Simulation summary

Calculations on TiW3 in Immm with GGA-PBEsol yield an electron-phonon resistivity at 300 K of 10 uOhm cm.